neptunium triiodide, free-standing 2D crystal / PBEsol+U / largest on-site spin moment 3.848 μ_B
Sn2FeLiO6 (space group No. 146), 120° spin spiral / GGA-PBEsol / largest on-site spin moment 3.947 μ_B / relative energy ΔE (FM start = 0) -3.923 meV per Fe atom
BaNi4InO7 (space group F-43m), spins tetrahedral / WC / largest on-site spin moment 1.226 μ_B / ΔE with respect to the FM-start solution 76.41 meV per Ni atom
HgFeCd2Te4 (space group No. 25), +0.75% uniaxial strain parallel to [010] / HSE06 / largest on-site spin moment 3.635 μ_B / strain energy Es 0.253 meV per atom / uniaxial stress (+ tensile, − compressive) 0.321 GPa
In2Fe6N (space group No. 225) / PBEsol+SOC / largest on-site spin moment 1.733 μ_B / maximum absolute m_orb over all atomic sites 0.071 μ_B
TiCaCl5 (space group No. 15) / LDA / largest on-site spin moment 0.877 μ_B
SnMnTl4F12 (space group No. 166), at a pressure of 6 GPa / r²SCAN / largest on-site spin moment 2.730 μ_B
RbCoO6Br (space group P312) / GGA-PBEsol / largest on-site spin moment 0.631 μ_B
MnHgBr6 (space group No. 12) / B3PW91 / largest on-site spin moment 3.485 μ_B
C12H12Br2Cl2CuN2 (space group No. 2), +1.5% biaxial strain parallel to (001) / rVV10 / largest on-site spin moment 0.476 μ_B
MoRb2OCl5 (space group No. 107), lattice parameters set to Cs2MoOCl5 values / r²SCAN / largest on-site spin moment 0.879 μ_B
CrInCs2Cl6 (space group No. 225) / GGA-PBEsol (remark: not the ground state) / largest on-site spin moment 2.782 μ_B / polycrystalline Poisson's ratio ν (Hill average) 0.298 / polycrystalline longitudinal elastic wave velocity vl 3.197 km/s / polycrystalline transverse sound velocity 1.715 km/s / θD from elastic constants 185.7 K
Ba2CoAgN2 (space group Pmmm) / HSE06 / largest on-site spin moment 1.771 μ_B
SrRuTeO6 (space group P312), -1.5% biaxial strain in the (0001) plane / mTASK / largest on-site spin moment 1.605 μ_B
CrAsS4, sheet, on the lattice of CrPS4 / GGA-PBEsol / largest on-site spin moment 2.544 μ_B
Sr2NiO2Cl2 (space group I4/mmm), spins alternating (110) planes / HSE06 (remark: doubtful: the run may have ended in a false, metastable or unconverged electronic or spin state) / largest on-site spin moment 0.000 μ_B
CrMgF5 (space group No. 15), parallel (FM) spin order / r²SCANh / largest on-site spin moment 2.854 μ_B
AlIrCa2O6 (space group No. 12) / HSEsol / largest on-site spin moment 1.197 μ_B
RhCoCuF6 (space group No. 149), parallel (FM) spin order / HSE06 / largest on-site spin moment 2.771 μ_B
CdMn3TeO8 (space group No. 43) / r²SCAN / largest on-site spin moment 4.460 μ_B
FeBa2F6 (space group No. 139), AFM stacking of FM (101) layers / HSE06 / largest on-site spin moment 3.705 μ_B; vs experiment: FeBa2F6 (I4/mmm): ordered moment = 3.46 μB (for Fe, 4.2 K)
HgMnCl2 (space group No. 12) / r²SCAN / largest on-site spin moment 4.490 μ_B
Ti2CrSiC4 (space group No. 156) / PBEsol+SOC / largest on-site spin moment 1.868 μ_B / maximum absolute m_orb over all atomic sites 0.020 μ_B
NiPb2F6 (space group No. 164) / r²SCAN / largest on-site spin moment 1.738 μ_B